1. RuPdZn₂ (Pmm2), (010)-plane biaxial strain: +0.5%: PET-MAD-S 1.6 (machine-learned potential) volume 14.0 A^3/atom
2. MoHfCN (P4/mmm): revPBE near-Fermi-level density of states (DOS, window half-width ≈ 0.2 eV) 0.606 states/eV per atom, average electron speed at the Fermi level 5.255 10⁵ m/s
3. Ga₃BAs₄ (P-43m): PBE volume 21.2 A^3/atom
4. Mg₂AsBr (R3m): PBE calculated E_g^dir 0.149 eV
5. ZnHf₂O₅ (Cmcm): PBEsol crystal density 7.905 g cm⁻³, mean distance to the closest neighbouring atom 2.003 Å, a-axis lattice constant 3.933 Å, b 10.25 Å, unit-cell parameter c 10.47 Å, ⟨d_NN⟩ (Hf site, 6-fold coordination) 2.077 Å
6. SnGeCO (P3m1): r2SCAN enthalpy of formation 0.15 eV/atom
7. rhombohedral double perovskite Ba₂BiSbO₆, (10-10)-plane biaxial strain: +0.8%: SCAN calculated E_g^dir 3.060 eV
8. 8H-SiC, (0001)-plane biaxial strain: +2%: PBE calculated E_g^dir 2.866 eV; vs experiment: unstrained SiC (cubic, F-43m): smallest direct gap = 6.0 eV (300 K)
9. MgZn₂O₃ (P-3m1): PBE+D4 static dielectric constant 20.8
10. Li₁₆Sb₂N₈O (R-3), at a pressure of 3 GPa: PBE0@PBE calculated energy gap 4.42 eV
11. Nd3FeCrSe7 (P63): PBE volume 24.8 A^3/atom
12. Ta₂CS (Amm2): PBE volume 14.6 A^3/atom
13. HfNb₃N₄ (Pm-3m): MACE-MPA-0 (machine-learned potential) incompressibility 311 GPa
14. YGaGe (P-62m): PET-OMAD-S (machine-learned potential) enthalpy of formation -0.59 eV/atom
15. Mg10GeBi (C2): PBE enthalpy of formation -0.03 eV/atom
16. InAl₂P₂As (Imm2): PBEsol lowest q = 0 optical phonon frequency ν_opt (minus sign if imaginary) 70.28 cm^-1